Simulation summary

Formula  Space group  Functional  Average volume per atom [Å^3/atom]
K3TeF  Pm-3m, #221  r2SCAN meta-GGA  29.0